Simulation summary

Within harmonic transition-state theory on optB88-vdW//rev-vdW-DF2, the reaction Si3H8* + Cl* → SiH3SiH2SiH2* + HCl* on Mo/Si-terminated tetragonal MoSi2(110) (remark: the same calculation in rev-vdW-DF2 missed its lab check on barriers; a bond is so stretched that an adsorbate may be little more than its pieces) is found to have a log10 of the site-normalized backward rate constant in s⁻¹ at unit coverages, 300 °C of 12.6.